Computed values

compound; symmetry; functional; result
Nb4CoNi; I422; r²SCAN; N(EF) 0.99 per eV per atom
Ce3ZnAlS7; P63; r²SCAN; "3p-projected electron count per S site in the occupied bands 4.7; occupied S 3p band centre relative to the VBM -3.12 eV"
ZnSc₂Se₄ spinel; -; r2SCAN shifted to the HSE06 gap; "direct contribution to the absorption coefficient at 589 nm 0.92 per μm; ideal solar cell efficiency for a 0.5 μm thick absorber with direct absorption only 16.9 %"
MgZn2-type W₂Ni₃Si; -; r²SCAN; N(EF) 0.66 per eV per atom
Zr₄GeAs; P4/mcc; r²SCAN; "unscreened Drude ħω_p 3.43 eV; smallest principal Drude plasma energy ħω_p 2.02 eV; lowest plasmon energy 17.66 eV; total solar absorptance of an opaque surface 44 %; daylight transmittance of a 10 nm film 24 %; spectral extent of optical hyperbolicity 0.00 eV"
cesium thallium silver chloride (CsTlAgCl₄); Cmcm; r2SCAN+rVV10; "electric field gradient Vzz at Ag -4.90 ×10²¹ V/m²; electric field gradient asymmetry η at the silver nucleus 0.01"
intermetallic Dy₄RhIn; F-43m; r²SCAN; "second-order elastic constant C11 112 GPa; second-order elastic constant C12 44.3 GPa; second-order elastic constant C44 33.8 GPa"
intermetallic Mg₂IrPt; Fm-3m; r²SCAN; "Ir 5d contribution to N(EF) in states per eV per Ir atom 0.47; Pt 5d contribution to N(EF) in states per eV per Pt atom 0.19"
Zn5GaAl6; C2/m; r²SCAN; "imaginary part of the interband dielectric function at 0.5 eV 70; imaginary part of the interband dielectric function at 0.75 eV 41; imaginary part of the interband dielectric function at 1 eV 47; imaginary part of the interband dielectric function at 1.25 eV 28; imaginary part of the interband dielectric function at 1.5 eV 23; imaginary part of the interband dielectric function at 2 eV 37"
Mg(ClO₂)₂·6H₂O; P4₂/nmc; HSE06; computed E_gap 5.12 eV
intermetallic Au₃Ga₂Bi₂; C2/m; r²SCAN; "6s-projected electron count per Bi site in the occupied bands 1.9; EF-referenced center of mass of the occupied Bi 6s partial DOS -10.99 eV; 6p-projected electron count per Bi site in the occupied bands 3.1; EF-referenced center of mass of the occupied Bi 6p partial DOS -2.94 eV"
barium gallium aluminum oxide (BaGaAlO₄); C2; r²SCAN; "dE_g/dP 50.0 meV/GPa; computed change in band gap per unit volumetric strain -3.89 eV; computed derivative of the smallest direct gap with respect to ln V -3.89 eV; bulk modulus −V(∂P/∂V) 77.8 GPa"
IrPd3Ga4; R3; r²SCAN; "L* (CIELAB colour) 75; CIELAB red-green coordinate a* -2; CIELAB b* (+ yellow, − blue) 0.00; C* 2"
strontium aluminum oxide (Sr₃AlO); Pm-3m; r2SCAN+rVV10; "Sr 4d contribution to N(EF) in states per eV per Sr atom 0.33; Al 3p contribution to N(EF) in states per eV per Al atom 0.87; O 2p contribution to N(EF) in states per eV per O atom 0.004"
PrOs4Sb12; Im-3; r²SCAN; "average Bader volume of Pr 22.7 Å3; average Bader volume of Os 21.7 Å3; average Bader volume of Sb 25.1 Å3"
Ti2Mo; Pnma; r²SCAN; "Ti 3d contribution to N(EF) in states per eV per Ti atom 1.24; Mo 4d contribution to N(EF) in states per eV per Mo atom 0.48"
C6H8ClNO2; P21/c; r2SCAN+rVV10; "electric field gradient Vzz at N 2.09 ×10²¹ V/m²; electric field gradient asymmetry η at the nitrogen nucleus 0.05; magnitude of the N quadrupole coupling constant 1.03 MHz; highest zero-field quadrupole resonance frequency of the N nuclei 0.786 MHz; electric field gradient Vzz at Cl 2.77 ×10²¹ V/m²; electric field gradient asymmetry η at the chlorine nucleus 0.45"
RbAlBP2O8(OH); P21/c; r²SCAN; "shear modulus G 36.2 GPa; elastic modulus (E) 88.8 GPa; Poisson's coefficient ν 0.23; volumetric mass density 3.07 g/cm^3; bulk modulus −V(∂P/∂V) 46.2 GPa; universal anisotropic index 2.2"
Y₅Ge₂Bi; I4/mcm; r²SCAN; N(EF) 0.64 per eV per atom
intermetallic Y₂NiAg; Amm2; r²SCAN; worst-axis ρ0λ 25.6 ×10⁻¹⁶ Ω m²
intermetallic Sc₄Ru₂Sn₅; P2/m; r²SCAN; "minimum Sc–Ru interatomic distance 2.66 Å; minimum Ru–Sn interatomic distance 2.73 Å; Sn–Sn nearest-neighbor distance 3.08 Å"
intermetallic Mg₃TiNi₂; Fd-3m; r²SCAN; "imaginary part of the interband dielectric function at 3 eV 14; imaginary part of the interband dielectric function at 5 eV 6.5"
Li8Mn4O11; P1; r2SCAN+U; "effective hole mass parallel to a 6.5 m_0; hole mass 3° off the ab-plane normal 40 m_0"
Ba3CaPt2; C2/m; r2SCAN+rVV10; "electric field gradient Vzz at Ca 1.10 ×10²¹ V/m²; electric field gradient asymmetry η at the calcium nucleus 0.08; magnitude of the Ca quadrupole coupling constant 1.08 MHz; highest zero-field quadrupole resonance frequency of the Ca nuclei 0.232 MHz"
intermetallic Ti₄Pd₅; P6₃/mcm; r²SCAN; magnetization M 0.00 μB/atom
MgNi5Al6; Cmmm; r²SCAN; "electric field gradient Vzz at Mg 0.10 ×10²¹ V/m²; electric field gradient asymmetry η at the magnesium nucleus 0.16; magnitude of the Mg quadrupole coupling constant 0.466 MHz; highest zero-field quadrupole resonance frequency of the Mg nuclei 0.139 MHz"
Ca2Pd3SnGe4; P-4m2; r²SCAN; "absorption cross section per unit volume of a small sphere in water from 400 to 700 nm 19 μm²/μm³; absorption cross section per unit volume of a small sphere in water from 700 to 1350 nm 6.7 μm²/μm³"
intermetallic VGa₂Al; I-4m2; r²SCAN; "magnitude of the Al quadrupole coupling constant 3.40 MHz; highest zero-field quadrupole resonance frequency of the Al nuclei 1.02 MHz"
C₆H₉NO₆; Cc; r2SCAN+rVV10; "second-order elastic constant C44 8.6 GPa; second-order elastic constant C55 8.8 GPa; second-order elastic constant C66 17.5 GPa; second-order elastic constant C15 0.7 GPa; second-order elastic constant C25 3.3 GPa; second-order elastic constant C35 -0.6 GPa"
praseodymium nickel germanide (PrNiGe); Pnma; r²SCAN; "Bader partial charge averaged over Pr sites 1.44 e; Bader partial charge averaged over Ni sites -0.55 e; Bader partial charge averaged over Ge sites -0.88 e"
Pr(ClO3)3·2H2O; P212121; r2SCAN+rVV10; "VB effective density of states at 300 K 1.8e+21 per cm³; energy separation between the two highest valence bands 0.00 eV"
Na3PmTb2Se6; C2/m; r2SCAN+rVV10; E_form -1.99 eV/atom